DFT results

Compound & Case & Method & Remark & per-cell infrared absorption intensity for light polarized normal to the surface [km/mol] \\
\hline
Si(110):H & band of the bend of SiH bonded to Ge and two Si (2 modes per cell) at the reacting site before the step H* + H* → H2(g) (at two bonded surface atoms (Ge-H and Ge-H)), 1.3 nm² cell & r²SCAN+rVV10 & not checked against measurements; this method's intensities are noisy on Si and Ge, and weak ones by twofold or more & 1.1 \\